Computed values

gadolinium-doped ZrO2 in the polar Pca2_1 phase, Gd on 6.25% of cation sites with compensating V_O on 1.56% of O sites, (111) film at +2% biaxial strain, one quasi-random Zr30Gd2O63 cell, uniform polarization reversal with the polar and spacer layers swapping roles by r2SCAN+rVV10 (remark: 4f levels left out) -> transition-state cell volume normalized per cation site 34.88 Å3, theoretical electronic band gap (at the transition state) 4.28 eV
wurtzite GaN with Sc on 25% of the cation sites, (0001) film at -1% biaxial strain, one quasi-random Ga36Sc12N48 cell, uniform polarization reversal through the layered hexagonal structure by r2SCAN+rVV10 -> transition-state cell volume normalized per cation site 22.62 Å3, c/a ratio at the saddle point 1.544, theoretical electronic band gap (at the transition state) 2.58 eV
polar o-HfO2 co-doped on the cation sublattice with Al (6.25%) and V (6.25%), stress-free, one quasi-random Hf28Al2V2O64 cell by r2SCAN+rVV10 -> cell volume divided by the number of cation sites 32.99 Å3, mean anion polar displacement (fluorite reference) 0.195 angstrom
orthorhombic Pca2_1 ZrO2:Ce with Ce on 12.5% of cation sites and the dopants put into adjacent cation planes in turn, the planes normal to the polar phase's c axis, stress-free, Zr28Ce4O64 cell, uniform polarization reversal with oxygen crossing the cation planes, through Pbcm by r2SCAN+rVV10 -> transition-state cell volume normalized per cation site 33.94 Å3, theoretical electronic band gap (at the transition state) 2.38 eV
polar o-HfO2 co-doped on the cation sublattice with Al (6.25%) and Nb (6.25%), (001) film at -2% biaxial strain, one quasi-random Hf28Al2Nb2O64 cell by r2SCAN+rVV10 -> cell volume divided by the number of cation sites 31.83 Å3, mean anion polar displacement (fluorite reference) 0.280 angstrom, mean in-plane stress (tensile positive) -9.7 GPa
Pca2₁ HfO2 with 12.5% Y on cation sites and 6.25% F on anion sites, stress-free, one quasi-random Hf28Y4O60F4 cell, lowest unconstrained path found for polarization reversal in 32 formula units by r2SCAN+rVV10 -> transition-state cell volume normalized per cation site 33.78 Å3, theoretical electronic band gap (at the transition state) 4.86 eV
Al-doped polar orthorhombic (Pca2_1) HfO2 with Al on 6.25% of cation sites, compensating vacancies on 1.56% and uncompensated vacancies on 1.56% of the O sites, stress-free, one quasi-random Hf30Al2O62 cell, uniform polarization reversal with the polar and spacer layers swapping roles by r2SCAN+rVV10 -> transition-state cell volume normalized per cation site 32.86 Å3, theoretical electronic band gap (at the transition state) 1.73 eV
tetragonal (P42/nmc) ZrO2 with Sc on 6.25% of the cation sites and compensating vacancies on 1.56% of the O sites, clamped to the polar phase's (111) plane at -1% biaxial strain, in its own lowest orientation, one quasi-random Zr30Sc2O63 cell by r2SCAN+rVV10 -> cell volume divided by the number of cation sites 33.29 Å3, mean in-plane stress (tensile positive) -1.0 GPa